DFT results

With r2SCAN, we obtain for Ru₅Zr₄Hf (P4/mmm) a hafnium 5d density of states at the Fermi energy per eV per hafnium atom of 0.19, a zirconium 4d density of states at the Fermi energy per eV per zirconium atom of 0.26 and a ruthenium 4d density of states at the Fermi energy per eV per ruthenium atom of 0.17. With r²SCAN+rVV10, we obtain for Y3Sb (P42/n) a cell volume per atom of 29.7 A^3/atom.